BiY$_5$ (Cmmm, no. 65)
functional: r²SCAN
resistivity times mean free path along worst axis: 28.6 ×10⁻¹⁶ Ω m²
spin polarisation of current: 14 %

Ga$_4$Hf$_2$V$_3$ (P2$_1$/c, no. 14)
functional: r²SCAN
resistivity times mean free path along worst axis: 63.5 ×10⁻¹⁶ Ω m²
spin polarisation of current: -70 %

Ce6Ru2Hg (C2/m)
functional: r²SCAN
resistivity times mean free path along worst axis: 36.5 ×10⁻¹⁶ Ω m²

AlInSc$_2$ (Cmmm, no. 65)
functional: r²SCAN
resistivity times mean free path along worst axis: 18.3 ×10⁻¹⁶ Ω m²

Ge$_3$S$_4$SeY$_8$ (R$\bar{3}$m, no. 166)
functional: r²SCAN
resistivity times mean free path along worst axis: 27.6 ×10⁻¹⁶ Ω m²

MnNiRuZn (P4mm, no. 99)
functional: r²SCAN
resistivity times mean free path along worst axis: 19.7 ×10⁻¹⁶ Ω m²
spin polarisation of current: 35 %

AuLa$_2$Ni$_4$P$_3$ (P$\bar{4}$m2, no. 115)
functional: r²SCAN
resistivity times mean free path along worst axis: 46.6 ×10⁻¹⁶ Ω m²

Cr5MnRh6 (Cmmm)
functional: r²SCAN
resistivity times mean free path along worst axis: 10.2 ×10⁻¹⁶ Ω m²

Ga$_2$NbPd$_9$ (P4/mmm, no. 123)
functional: r²SCAN
resistivity times mean free path along worst axis: 30.1 ×10⁻¹⁶ Ω m²

Ga$_3$Ti$_4$ (P6/mmm, no. 191)
functional: r²SCAN
resistivity times mean free path along worst axis: 25.1 ×10⁻¹⁶ Ω m²

Ga$_2$PPd$_8$ (P4/mmm, no. 123)
functional: r²SCAN
resistivity times mean free path along worst axis: 27.3 ×10⁻¹⁶ Ω m²

Ba$_2$GaZn$_3$ (Cm, no. 8)
functional: r²SCAN
resistivity times mean free path along worst axis: 57.2 ×10⁻¹⁶ Ω m²

AgPd$_4$Te (P2$_1$/m, no. 11)
functional: r²SCAN
resistivity times mean free path along worst axis: 24.8 ×10⁻¹⁶ Ω m²

Au$_6$CuZn$_2$ (P4$_2$/mnm, no. 136)
functional: r²SCAN
resistivity times mean free path along worst axis: 10.9 ×10⁻¹⁶ Ω m²

Te$_6$ThTl$_9$ (I4/m, no. 87)
functional: r2SCAN+rVV10
resistivity times mean free path along worst axis: 59.0 ×10⁻¹⁶ Ω m²

Ti6Pd5Sn (Immm)
functional: r²SCAN
resistivity times mean free path along worst axis: 13.9 ×10⁻¹⁶ Ω m²